Relaxed structures from a DFT study of Ca on Al's site next to Hf on Al's site in Al2O3 (R-3c)

They can include metastable forms and reference structures, such as a clean host or a free molecule. Learned potentials proposed many of the starting structures, and made any amorphous part.

A periodic cell (Al74CaHfO114, charge -1, net moment 1 μB), relaxed in r2SCAN:
190
Lattice="4.7594 10.9914 -4.332 7.1392 -9.6175 -4.332 -11.8986 -1.3739 -4.332" pbc="T T T"
O -0.738 -1.488 -11.912
O 1.653 0.114 -11.91
O -0.911 1.375 -11.917
Al 0.003 -0.008 -11.082
Al 0.003 -2.756 -10.594
Al -2.374 1.378 -10.591
Al 2.379 1.374 -10.562
O -1.646 -2.861 -9.75
O 3.1 -2.87 -9.758
O -4.012 -1.266 -9.764
O 0.72 -1.278 -9.778
O 5.499 -1.262 -9.759
O -1.463 -0.01 -9.759
O 5.505 1.263 -9.778
O -1.656 2.871 -9.758
O 0.913 4.136 -9.778
O -1.651 -5.378 -9.74
O -3.833 -4.113 -9.74
O 0.916 -4.133 -9.747
O 3.305 -0.007 -9.738
O -4.007 1.266 -9.74
O 0.721 1.262 -9.738
O 3.112 2.866 -9.738
O -3.834 4.124 -9.741
O -1.658 5.394 -9.747
Al -4.765 -5.481 -8.895
Al -0.004 -5.504 -8.906
Al -2.387 -1.386 -8.909
Al 2.367 -1.406 -8.918
Al 7.152 -1.374 -8.909
Al -4.737 2.747 -8.893
Al -0.021 2.774 -8.918
Al 4.792 2.752 -8.918
Al -2.385 6.876 -8.906
Al -4.754 -8.23 -8.42
Al -2.377 -4.129 -8.426
Al 2.373 -4.15 -8.423
Al -4.755 -0.007 -8.418
Al -0.044 -0.018 -8.447
Al 4.796 -0.029 -8.447
Al 9.523 0.006 -8.426
Al -2.401 4.141 -8.423
Al 2.385 4.168 -8.447
Al -4.775 8.241 -8.42
O -0.927 -9.617 -7.578
O -3.108 -8.359 -7.578
O -5.495 -6.757 -7.571
O -0.734 -6.769 -7.586
O -3.3 -5.488 -7.58
O 1.453 -5.516 -7.583
O -5.491 -4.247 -7.576
O -0.729 -4.247 -7.585
O 4.018 -4.235 -7.578
O -3.097 -2.653 -7.583
O 1.647 -2.715 -7.572
O 6.416 -2.634 -7.586
O -5.592 -1.439 -7.601
O -0.943 -1.39 -7.591
O 3.845 -1.414 -7.628
O 8.604 -1.356 -7.583
O 1.555 -0.313 -7.608
O -3.109 -0.119 -7.586
O 6.433 -0.122 -7.591
O -5.45 1.503 -7.574
O -0.768 1.498 -7.628
O 4.252 1.503 -7.608
O 8.801 1.492 -7.585
O -3.297 2.758 -7.578
O 6.286 2.784 -7.572
O 1.331 2.931 -7.608
O -5.481 4.017 -7.573
O 4.061 4.037 -7.628
O 8.809 4.016 -7.583
O -0.795 4.052 -7.572
O -7.856 5.612 -7.576
O -3.124 5.621 -7.583
O 1.647 5.632 -7.591
O -5.68 6.864 -7.57
O -0.934 6.876 -7.584
O -3.116 8.142 -7.586
O -7.57 -0.14 -7.531
Al -2.388 -6.869 -6.75
Hf 2.379 1.374 -6.764
Al -2.375 9.624 -6.75
Al -7.135 -6.868 -6.736
Al 2.379 -6.875 -6.736
Al -4.736 -2.773 -6.74
Al -0.013 -2.762 -6.741
Al 4.772 -2.753 -6.744
Al 9.528 -2.715 -6.74
Al -7.097 1.39 -6.729
Al -2.391 1.365 -6.744
Al 7.157 1.37 -6.741
Al -4.764 5.498 -6.736
Al -0.007 5.513 -6.741
Al 4.757 5.509 -6.744
Al 2.384 -9.61 -6.262
Al -4.769 -5.495 -6.262
Al -0.001 -5.504 -6.259
Al 4.748 -5.489 -6.253
Al 2.378 -1.477 -6.257
Al -2.389 -1.383 -6.261
Al 7.15 -1.378 -6.261
Al -4.748 2.753 -6.253
Al -0.089 2.8 -6.257
Al 4.849 2.798 -6.257
Al -2.387 6.873 -6.259
Al 2.376 6.881 -6.261
Al 7.137 6.856 -6.253
Al -7.097 -1.369 -6.249
Al -9.546 2.782 -6.249
O 3.233 -0.093 -5.473
O 0.682 1.367 -5.473
O 3.222 2.846 -5.473
O 3.12 -8.132 -5.415
O 0.934 -6.872 -5.426
O 5.677 -6.862 -5.41
O -1.657 -5.598 -5.427
O 3.108 -5.613 -5.409
O 7.854 -5.583 -5.361
O -8.796 -4.018 -5.41
O -4.035 -4.015 -5.418
O 0.72 -4.033 -5.408
O 5.49 -4.018 -5.412
O -6.212 -2.752 -5.408
O -1.471 -2.763 -5.432
O 3.309 -2.804 -5.412
O -8.796 -1.479 -5.437
O -4.026 -1.494 -5.408
O 0.708 -1.525 -5.418
O 5.517 -1.517 -5.417
O -6.382 0.111 -5.361
O -1.693 0.101 -5.417
O -8.601 1.366 -5.437
O -3.845 1.375 -5.412
O 5.725 1.376 -5.418
O -6.402 2.635 -5.41
O -1.703 2.657 -5.412
O -4.036 4.236 -5.409
O 0.704 4.27 -5.418
O 5.532 4.267 -5.412
O -1.474 5.514 -5.408
O 3.314 5.537 -5.417
O 0.722 6.776 -5.432
O 5.493 6.763 -5.412
O 3.098 8.355 -5.408
O 0.92 9.623 -5.418
Al 4.767 -8.243 -4.574
Al -2.387 -4.11 -4.577
Al 2.367 -4.141 -4.561
Al -9.519 0 -4.574
Al -4.745 -0.004 -4.563
Al -0.052 -0.031 -4.565
Al 4.811 -0.029 -4.565
Al -2.391 4.141 -4.561
Al 2.378 4.181 -4.565
Al 4.749 8.232 -4.563
Al 2.406 -6.862 -4.091
Al 4.754 -2.759 -4.088
Al -4.768 -2.748 -4.094
Al -0.009 -2.749 -4.086
Al -7.13 1.362 -4.088
Al -2.387 1.384 -4.088
Al 0.003 5.503 -4.086
Al 4.771 5.496 -4.088
Ca 2.379 1.374 -3.936
O -0.928 -4.118 -3.254
O -3.129 -2.862 -3.251
O -0.83 -1.308 -3.269
O 1.661 5.494 -3.269
O 1.657 -5.394 -3.246
O 3.839 -4.132 -3.241
O 1.646 -2.902 -3.242
O -5.483 -1.269 -3.248
O 4.04 -1.283 -3.23
O 1.284 -0.245 -3.199
O -3.313 0.008 -3.244
O -5.485 1.267 -3.239
O -0.752 1.263 -3.23
O -3.119 2.862 -3.241
O 1.525 3.132 -3.199
O -0.957 4.147 -3.242
O 3.849 4.14 -3.23
Al -2.414 -1.382 -2.408
Al 2.372 -1.42 -2.397
Al -0.036 2.777 -2.397
Al -0.017 -0.04 -1.917
O -1.657 -0.115 -1.076
O 0.737 1.486 -1.105
O 0.907 -1.399 -1.029
